Computed values

[DFT-r2SCAN] Pb3C2Ge (11-20) surface (space group #156), 5.9 Å film: mean NN distance = 2.179 Å, film thickness (nucleus to nucleus) = 5.548 Å, minimum nearest-neighbour distance = 1.271 Å
[DFT (LDA)] rutile TiO2 (110) surface (space group #136), 12.9 Å film: mean NN distance = 1.850 Å, film thickness (nucleus to nucleus) = 12.36 Å, minimum nearest-neighbour distance = 1.776 Å
[DFT-PBE] Co2AgCu (space group P4mm), (110) surface, 3.8 Å film: mean NN distance = 2.429 Å, film thickness (nucleus to nucleus) = 2.149 Å, minimum nearest-neighbour distance = 2.245 Å
[DFT-PBE] WMo (space group Cmmm), (010) surface, 6.7 Å film: mean NN distance = 2.685 Å, film thickness (nucleus to nucleus) = 4.358 Å, minimum nearest-neighbour distance = 2.664 Å